* Mn2CoSn(110) surface (F-43m, no. 216), 8.4 Å slab: PBEsol average nearest-neighbour interatomic distance 2.512 Å, film thickness measured between the outermost atomic centers 8.152 Å, minimum distance between any two atoms 2.442 Å
* beta-osmium tetraphosphide(001) surface, 4.7 Å slab: r2SCAN average nearest-neighbour interatomic distance 2.226 Å, film thickness measured between the outermost atomic centers 4.100 Å, minimum distance between any two atoms 2.200 Å
* Hf3Zr3GaBi2 (P-62m), (10-10) surface, 13.2 Å film: r2SCAN average nearest-neighbour interatomic distance 2.836 Å, film thickness measured between the outermost atomic centers 11.32 Å, minimum distance between any two atoms 2.673 Å
* Co2Ni7 (P-31m), (11-20) surface, 8.5 Å film: r2SCAN average nearest-neighbour interatomic distance 2.400 Å, film thickness measured between the outermost atomic centers 7.605 Å, minimum distance between any two atoms 2.379 Å
* LiO2 (Pa-3), (001) surface, 9.6 Å film: r2SCAN average nearest-neighbour interatomic distance 1.555 Å, film thickness measured between the outermost atomic centers 6.869 Å
* BaAgSbSe3(001) surface (P2_1/m, no. 11), 9.0 Å slab: PBEsol average nearest-neighbour interatomic distance 2.765 Å, film thickness measured between the outermost atomic centers 6.747 Å, minimum distance between any two atoms 2.577 Å
* Mg3Hf2(11-20) surface (R-3m, no. 166), 7.9 Å slab: r2SCAN average nearest-neighbour interatomic distance 3.051 Å, film thickness measured between the outermost atomic centers 6.351 Å, minimum distance between any two atoms 2.926 Å
* KTlS(100) surface (P2_1/m, no. 11), 16.7 Å slab: HSE06 average nearest-neighbour interatomic distance 2.931 Å, film thickness measured between the outermost atomic centers 14.56 Å, minimum distance between any two atoms 2.778 Å
* Ag2Al (P4/nmm), (100) surface, 10.0 Å film: r2SCAN average nearest-neighbour interatomic distance 2.783 Å, film thickness measured between the outermost atomic centers 8.406 Å, minimum distance between any two atoms 2.746 Å
* lutetium(III) telluride(001) surface (Fddd, no. 70), 12.6 Å slab: HSE06 average nearest-neighbour interatomic distance 2.949 Å, film thickness measured between the outermost atomic centers 10.89 Å, minimum distance between any two atoms 2.890 Å
* Fe7Co2(10-10) surface (P-3m1, no. 164), 13.7 Å slab: PBEsol average nearest-neighbour interatomic distance 2.378 Å, film thickness measured between the outermost atomic centers 12.49 Å, minimum distance between any two atoms 2.258 Å
* ScHfIr2(100) surface (I4/mmm, no. 139), 4.4 Å slab: r2SCAN average nearest-neighbour interatomic distance 2.708 Å, film thickness measured between the outermost atomic centers 2.516 Å, minimum distance between any two atoms 2.706 Å
* Sc3Ru3Ge2Si(10-10) surface (P-62m, no. 189), 12.0 Å slab: r2SCAN average nearest-neighbour interatomic distance 2.554 Å, film thickness measured between the outermost atomic centers 10.58 Å, minimum distance between any two atoms 2.382 Å
* tetragonal chromium monoboride(100) surface, 7.2 Å slab: PBEsol average nearest-neighbour interatomic distance 1.931 Å, film thickness measured between the outermost atomic centers 5.771 Å, minimum distance between any two atoms 1.720 Å
* Zr2PtSi2(100) surface (P4/mbm, no. 127), 9.5 Å slab: r2SCAN average nearest-neighbour interatomic distance 2.560 Å, film thickness measured between the outermost atomic centers 8.394 Å, minimum distance between any two atoms 2.373 Å
* TiPt2Cu(110) surface (P4/mmm, no. 123), 11.4 Å slab: r2SCAN average nearest-neighbour interatomic distance 2.614 Å, film thickness measured between the outermost atomic centers 9.295 Å, minimum distance between any two atoms 2.553 Å
* CoPt (P4/nmm), (001) surface, 14.4 Å film: PBEsol average nearest-neighbour interatomic distance 2.520 Å, film thickness measured between the outermost atomic centers 12.30 Å, minimum distance between any two atoms 2.448 Å
* In5N3P2(11-20) surface (R3m, no. 160), 5.6 Å slab: r2SCAN average nearest-neighbour interatomic distance 2.229 Å, film thickness measured between the outermost atomic centers 4.817 Å, minimum distance between any two atoms 2.068 Å
* RbAgI2(100) surface (I-4m2, no. 119), 6.7 Å slab: HSE06 (remark: doubtful: the cell's symmetry or starting geometry may have kept it from a lower structure) average nearest-neighbour interatomic distance 2.989 Å, film thickness measured between the outermost atomic centers 5.182 Å, minimum distance between any two atoms 2.678 Å
* ZrRuRhGa(110) surface (F-43m, no. 216), 6.6 Å slab: r2SCAN average nearest-neighbour interatomic distance 2.636 Å, film thickness measured between the outermost atomic centers 4.572 Å, minimum distance between any two atoms 2.572 Å
* La2NiSn4(010) surface (Amm2, no. 38), 4.5 Å slab: PBEsol average nearest-neighbour interatomic distance 2.771 Å, film thickness measured between the outermost atomic centers 3.351 Å, minimum distance between any two atoms 2.542 Å
* YAu2Al2(100) surface (I4/mmm, no. 139), 10.2 Å slab: r2SCAN average nearest-neighbour interatomic distance 2.659 Å, film thickness measured between the outermost atomic centers 8.448 Å, minimum distance between any two atoms 2.513 Å
* Na2ThAs2(10-11) surface (P-3m1, no. 164), 10.3 Å slab: HSE06 average nearest-neighbour interatomic distance 2.808 Å, film thickness measured between the outermost atomic centers 9.603 Å, minimum distance between any two atoms 2.682 Å
* Y4Ir2Pd (R-3m), (10-11) surface, 8.2 Å film: r2SCAN average nearest-neighbour interatomic distance 2.777 Å, film thickness measured between the outermost atomic centers 7.158 Å, minimum distance between any two atoms 2.716 Å